DFT results

Formula & Symmetry & Case & Method & Remark & Result \\
\hline
SrNiO3 & Pm-3m & neutral Sr vacancy, 40-atom cell, from the pure elements & DFT-PBEsol & doubtful & formation energy 8.39 eV \\
Ba2Au3Sn4As & P-4m2 & neutral arsenic antisite on the tin site (AsSn) (site 3 of 3), 30-atom cell & DFT-PBEsol & - & density of states within about 0.4 eV of the Fermi level 0.382 states/eV per atom \\
Pt3S2O2 & P4232 & - & LAK & doubtful & density of states within about 0.4 eV of the Fermi level 0.782 states/eV per atom \\
(111)-oriented delta-Cr surface & - & 5.5 Å film & DFT-PBEsol & - & density of states within about 0.2 eV of the Fermi level 1.242 states/eV per atom \\
Ta4MoC4 & I4/m & - & BEEF-vdW & doubtful: it includes the strain energy of another functional's geometry & formation energy -0.58 eV/atom \\
LiZn3Sc8Ni4 & I4/mmm & - & GAM & - & density of states within about 0.4 eV of the Fermi level 0.853 states/eV per atom; energy of mixing from LiSc2Ni and ZnSc2Ni in the P4/mmm structure -0.777 meV/atom \\
TiNb5Al2C4 & P-3m1 & neutral Al-on-C antisite (next to 6 Nb), 48-atom cell & DFT-HSE06 & - & density of states within about 0.4 eV of the Fermi level 0.247 states/eV per atom \\
CdHg2Te3 & Cmc21 & - & PBEsol+D3(BJ) & doubtful: it includes the strain energy of another functional's geometry & formation energy -0.12 eV/atom \\